DFT results

crystal & symmetry & method & computed band gap [eV] \\
\hline
LiBeN & P21/c & r²SCAN & 2.60 \\
beta-HfNI & - & HSE & 1.76 \\